Computed values

Crystal & Symmetry & Functional & Remark & E_form [eV per atom] \\
\hline
C₈H₁₀S₄ & P2₁ & r2SCAN+D3(BJ)-ATM & - & -0.07 \\
magnesium aluminum oxide (Mg₂AlO₄) & I4/mmm & r2SCAN+D3(BJ) & doubtful: it includes the strain energy of another functional's geometry & -2.57 \\
AuAg2S2 & C2/m & PET-OMat-S (machine-learned potential) & doubtful: it relaxed to a cell whose proportions differ from the given one's by over 8% & -0.03 \\
Zn₂Si₂As₃P & C2 & vdW-DF-cx & - & -0.16 \\